DFT results

r2SCAN meta-GGA run on 4H-SiC in #186, pair made of a germanium dopant on a silicon site and a magnesium dopant on a silicon site, hk configuration on Si sites, total magnetic moment 3 μ_B for q = +1 and 2 μ_B for q = 0 (remark: the pair isn't bound at some charges) finished: ΔQ (+1/0) = 0.57 amu^½ Å, ΔR_max between charge states +1 and 0 = 0.04 angstrom